DFT results

Q: What does r²SCAN+rVV10 give for Ge2SbTe2 (R3m)?
A: The volume is 28.2 Å³/atom.

Q: What does DFT-r2SCAN give for BaLa4Si3O13 (P63)?
A: The mean linear thermal expansion at 300 K in the full quasi-harmonic approximation by r2SCAN is 8.4 10⁻⁶/K and the share of the positive part of the expansion at 300 K that modes with a negative Grüneisen parameter cancel, by r2SCAN is 0.00 %.

Task: estimate the DFT-r2SCAN result for Sc2VB4N (R-3m).
Answer: bulk modulus 228 GPa

Q: What does DFT-r2SCAN give for Sr2MgTeO6 (C2/m)?
A: The electrons' distance to the next band at their edge is 1.79 eV, the holes' least distance to the next band, among the states near their edge is 0.00 eV, the hole mass in the lightest direction is 1.32 mₑ, the hole mass in the heaviest direction is 4.54 mₑ, the distance from the holes' edge to the other spin's is 0.00 eV and the holes' distance to the next band at their edge is 0.02 eV.

Q: What does r²SCAN+U give for the (01-12) facet of CuMoO2 (copper molybdenum oxide) (R-3m)?
A: The surface energy is 1.08 J/m2.

Task: estimate the r²SCAN+rVV10 result for Tl2HgS4 (thallium mercury sulfide) (I-4).
Answer: volume 26.2 Å³/atom

Q: What does r²SCAN+U+rVV10 give for NiGaAlO4 (nickel gallium aluminum oxide) (Imma)?
A: The shear modulus is 105 GPa and the Young's modulus is 272 GPa.

Task: estimate the r²SCAN+rVV10 result for IrZn2 (Cmmm).
Answer: density 13.22 g/cm³, cohesive energy 3.88 eV/atom and states at Fermi level 0.33 per eV per atom

Task: estimate the strained cells' levels (r²SCAN, without spin-orbit coupling) result for Sb2OSe2 (C2/m).
Answer: electrons' deformation potential 3.1 eV

Q: What does DFT-r2SCAN give for Ti3B3N (Cmcm)?
A: The net magnetic moment is 0.00 μB/atom.

Task: estimate the DFT-HSE06 result for HgZn3Se2S2 (Fmm2).
Answer: volume 22.9 Å³/atom

Q: What does DFT-r2SCAN give for Pt4HgZn3 (P4/mmm)?
A: The formation energy is -0.48 eV/atom.